DFT results

Q: What does PET-MAD-S 1.6 (machine-learned potential) give for Ge₂Sn₉C (space group #156)?
A: The softest optical mode frequency at q = 0 (negative if unstable) is -73.58 cm-1.

Q: What does PET-OMat-S (machine-learned potential) give for RbGeBrI₂ (space group #8) (uniaxial strain ε = +1.2% along [001])?
A: The softest optical mode frequency at q = 0 (negative if unstable) is 13.05 cm-1.

Task: estimate the PET-OMAD-S (machine-learned potential) result for L12 Pt₃Sn (-2.25% isotropic strain within the (110) plane).
Answer: softest optical mode frequency at q = 0 (negative if unstable) 75.17 cm-1

As measured, CaF2 (Fm-3m) has an electronic permittivity of 2.06 and a refractive index of 1.434 (average index). As measured, CaF2 (Fm-3m) has a size of the birefringence of 0.0025 (evaporated film, from columnar microstructure, optic axis normal to film).
Q: What does PBEsol give for CaF₂ (calcium fluoride) (space group #225)?
A: The softest optical mode frequency at q = 0 (negative if unstable) is 250.3 cm-1, the ε∞ (isotropic average) is 2.316, the directionally averaged long-wavelength refractive index is 1.522 and the optical birefringence (extraordinary minus ordinary) is 0.000.

Task: estimate the r2SCAN result for B1 CaTe (uniaxial strain ε = +1% along [001]).
Answer: softest optical mode frequency at q = 0 (negative if unstable) 147.3 cm-1

Q: What does PET-OMat-S (machine-learned potential) give for In₃PAs₂ (space group #156) (uniaxial strain ε = +2% along [0001])?
A: The softest optical mode frequency at q = 0 (negative if unstable) is 41.36 cm-1.

Q: What does PBE give for TaOs2Al (space group Fm-3m)?
A: The softest optical mode frequency at q = 0 (negative if unstable) is 159.0 cm-1.

Q: What does PBEsol give for GaBAsSb (space group P3m1)?
A: The softest optical mode frequency at q = 0 (negative if unstable) is 33.08 cm-1.